Calculated properties

[PBEsol+DMFT] NbCl2I2 [Immm], point defect Vac_{I}[0] (site 2 of 2), 40 atoms/cell: maximum dynamically screened moment of a d shell in the paramagnetic state = 0.293 μB, largest instantaneous d-electron local moment = 1.599 μB
[PBEsol+DMFT] NiZn2O4 [Imma], point defect Vac_{Zn}[0] (6-fold site), 28 atoms/cell: maximum dynamically screened moment of a d shell in the paramagnetic state = 0.052 μB, largest instantaneous d-electron local moment = 1.205 μB
[PBEsol+DMFT] V4N2PAs [P-6m2]: maximum dynamically screened moment of a d shell in the paramagnetic state = 0.303 μB, largest instantaneous d-electron local moment = 1.839 μB, quasiparticle mass enhancement = 1.354
[PBEsol+DMFT] L10 MnAl, point defect Pd_{Al}, substitution level 1/16: maximum dynamically screened moment of a d shell in the paramagnetic state = 2.725 μB, largest instantaneous d-electron local moment = 3.078 μB
[PBEsol+DMFT] FeCr2Se4 [C2/m], (110) surface, 6.8 Å film: maximum dynamically screened moment of a d shell in the paramagnetic state = 3.561 μB, largest instantaneous d-electron local moment = 3.768 μB
[PBEsol+DMFT] CaRuCoSi2 [I-4m2]: maximum dynamically screened moment of a d shell in the paramagnetic state = 0.097 μB, largest instantaneous d-electron local moment = 1.383 μB, quasiparticle mass enhancement = 1.163
[PBEsol+DMFT] La2Ni2Sn [P4/mbm], neutral Ni vacancy, 30-atom cell: maximum dynamically screened moment of a d shell in the paramagnetic state = 0.073 μB, largest instantaneous d-electron local moment = 1.001 μB
[PBEsol+DMFT] VTeSe4 [C2/m]: maximum dynamically screened moment of a d shell in the paramagnetic state = 1.507 μB, largest instantaneous d-electron local moment = 2.216 μB
[PBEsol+DMFT] Cr2C [R-3m], point defect P_{C}, 25% P-doped: maximum dynamically screened moment of a d shell in the paramagnetic state = 0.384 μB, largest instantaneous d-electron local moment = 2.013 μB
[PBEsol+DMFT] CoI2O6 [P2_1], (0 0 1) surface plane, film 9.3 angstroms in thickness: maximum dynamically screened moment of a d shell in the paramagnetic state = 2.887 μB, largest instantaneous d-electron local moment = 2.910 μB
[PBEsol+DMFT] ScNbSi [P4/nmm]: maximum dynamically screened moment of a d shell in the paramagnetic state = 0.049 μB, largest instantaneous d-electron local moment = 1.722 μB, quasiparticle mass enhancement = 1.036
[PBEsol+DMFT] CdFe2O4 [I4_1/amd], point defect Vac_{Cd}[0], 28 atoms/cell: maximum dynamically screened moment of a d shell in the paramagnetic state = 4.657 μB, largest instantaneous d-electron local moment = 4.692 μB
[PBEsol+DMFT] PtNi2Cu3 [Cm], (0 1 0) surface plane, film 5.2 angstroms in thickness: maximum dynamically screened moment of a d shell in the paramagnetic state = 0.762 μB, largest instantaneous d-electron local moment = 1.041 μB, quasiparticle mass enhancement = 2.615
[PBEsol+DMFT] MnTe2 [Cmcm], point defect Te_{i}[0], 24 atoms/cell: maximum dynamically screened moment of a d shell in the paramagnetic state = 3.539 μB, largest instantaneous d-electron local moment = 3.699 μB
[PBEsol+DMFT] Mn2Ga2Si [P-3m1], (0001) surface, 5.0 Å film: maximum dynamically screened moment of a d shell in the paramagnetic state = 2.890 μB, largest instantaneous d-electron local moment = 3.188 μB
[PBEsol+DMFT] ordered TaW0.5Mo0.5S4 [P-6m2], point defect Sb_{S} (site 2 of 4), 12.5% Sb-doped: maximum dynamically screened moment of a d shell in the paramagnetic state = 0.030 μB, largest instantaneous d-electron local moment = 1.740 μB
[PBEsol+DMFT] Mg2VO4 [Fd-3m], point defect Ti_{Mg}, substitution level 1/8: maximum dynamically screened moment of a d shell in the paramagnetic state = 1.919 μB, largest instantaneous d-electron local moment = 2.163 μB
[PBEsol+DMFT] Ru2Co3, (100) film, approximately 11 Å thick, {211} in cubic notation: maximum dynamically screened moment of a d shell in the paramagnetic state = 0.681 μB, largest instantaneous d-electron local moment = 1.637 μB, quasiparticle mass enhancement = 1.739
[PBEsol+DMFT] Mn4Rh3AuSb4 [P-43m]: maximum dynamically screened moment of a d shell in the paramagnetic state = 3.806 μB, largest instantaneous d-electron local moment = 3.921 μB
[PBEsol+DMFT] Cr2AgS4 [I4_1/amd]: maximum dynamically screened moment of a d shell in the paramagnetic state = 2.981 μB, largest instantaneous d-electron local moment = 3.243 μB
[PBEsol+DMFT] La2RhIn8 [P4/mmm]: maximum dynamically screened moment of a d shell in the paramagnetic state = 0.033 μB, largest instantaneous d-electron local moment = 1.136 μB
[PBEsol+DMFT] HfCo2Ga [P6_3/mmc], point defect Vac_{Ga}[0], 32 atoms/cell: maximum dynamically screened moment of a d shell in the paramagnetic state = 0.441 μB, largest instantaneous d-electron local moment = 1.476 μB
[PBEsol+DMFT] Ni8Ge [I4/mmm]: maximum dynamically screened moment of a d shell in the paramagnetic state = 0.222 μB, largest instantaneous d-electron local moment = 1.028 μB
[PBEsol+DMFT] NiIrCu12 [P-1]: maximum dynamically screened moment of a d shell in the paramagnetic state = 0.240 μB, largest instantaneous d-electron local moment = 0.988 μB, quasiparticle mass enhancement = 1.205
[PBEsol+DMFT] Co12NiPd3 [P-6m2]: maximum dynamically screened moment of a d shell in the paramagnetic state = 0.998 μB, largest instantaneous d-electron local moment = 1.689 μB, quasiparticle mass enhancement = 2.453
[PBEsol+DMFT] D022 VAl3, point defect Fe_{V}, substitution level 1/9: maximum dynamically screened moment of a d shell in the paramagnetic state = 1.403 μB, largest instantaneous d-electron local moment = 2.014 μB
[PBEsol+DMFT] MnRhCl6 [C2], sheet, layer number N = 1: maximum dynamically screened moment of a d shell in the paramagnetic state = 4.109 μB, largest instantaneous d-electron local moment = 4.196 μB
[PBEsol+DMFT] WCo2Pt [I-4m2], (1 0 0) surface plane, film 3.7 angstroms in thickness: maximum dynamically screened moment of a d shell in the paramagnetic state = 1.536 μB, largest instantaneous d-electron local moment = 1.860 μB, quasiparticle mass enhancement = 3.985
[PBEsol+DMFT] MnCoTe2 [P-4m2], sheet, thickness of 2 layers: maximum dynamically screened moment of a d shell in the paramagnetic state = 3.206 μB, largest instantaneous d-electron local moment = 3.457 μB
[PBEsol+DMFT] Cr3GeC [Cmcm]: maximum dynamically screened moment of a d shell in the paramagnetic state = 0.672 μB, largest instantaneous d-electron local moment = 2.050 μB
[PBEsol+DMFT] CrCoGe [P6_3/mmc]: maximum dynamically screened moment of a d shell in the paramagnetic state = 2.921 μB, largest instantaneous d-electron local moment = 3.303 μB
[PBEsol+DMFT] Ni2CuAl3 [P4/mmm], point defect Au_{Cu}, substitution level 1/4: maximum dynamically screened moment of a d shell in the paramagnetic state = 0.037 μB, largest instantaneous d-electron local moment = 0.925 μB